{"formula": "bare, unpassivated (101̄0) AlN", "case": "surface Al atom (bonded to 3 N, and to Cl of the adsorbate; level with the adsorbate-free surface's top heavy atom; Al-N 1.78 to 1.90 Å, Al-adsorbate Cl 2.36 Å; one of 2 alike) beside intact adsorbed HfCl4, surface coverage 1.08 nm⁻²", "xc": "HSE06 ΔSCF on r2SCAN+rVV10 geometries", "remark": "its lab check passed, but had no case like this", "core-level Al 2p3/2 binding-energy shift (relative to the substrate's own line) [eV]": 0.59}
{"formula": "clean α-Al₂O₃(0001) slab", "case": "surface Al atom (bonded to 5 O; 1.4 Å below the adsorbate-free surface's top heavy atom) beside reacted Ta(NMe2)5 (split into C8H24N4Ta (on Al and O) and C2H6N (on Al)), surface coverage 0.73 nm⁻²", "xc": "HSE06 ΔSCF on r2SCAN+rVV10 geometries", "remark": "its lab check passed, but had no case like this; other products may be lower", "core-level Al 2p3/2 binding-energy shift (relative to the substrate's own line) [eV]": -0.05}